{"formula": "ZB gallium(III) arsenide", "case": "missing Ga atom, charge -1, spin 1, about C3v symmetry, nucleus: As with 4 Ga at 2.45 to 2.48 Å, 4.13 Å from the atom with the most spin, mean of 6 alike", "xc": "r2SCAN on HSE06 geometries", "remark": "probably depends on the cell's size; the isotropic part lacks core polarization; in a test radical the isotropic part was over 25% off the all-electron value", "isotropic ⁷⁵As hyperfine coupling a [MHz]": 11.1, "axial ⁷⁵As hyperfine coupling b (A∥ = a + 2b) [MHz]": 8.64}
{"formula": "polar orthorhombic ZrO2 (space group 29) with a cation-site Sn fraction of 25%", "case": "zero external stress, single Zr24Sn8O64 SQS cell, concerted ferroelectric switching by O migration across the cation layers via Pbcm", "xc": "LDA", "remark": "the same calculation in r2SCAN+rVV10 missed its lab check; real films switch at far lower fields", "intrinsic coercive field from the path's steepest slope (forward) [MV/cm]": 13.8, "intrinsic coercive field from the path's steepest slope (backward) [MV/cm]": 13.7}